DFT results

[r²SCAN+U] ZrVO4 (space group #12): G = 48.6 GPa, elastic modulus = 131 GPa, Poisson's ratio = 0.35, crystal density = 4.34 g/cm3, inverse volume compressibility = 138 GPa, universal anisotropy index (5G_V/GR + KV/KR − 6) = 1.8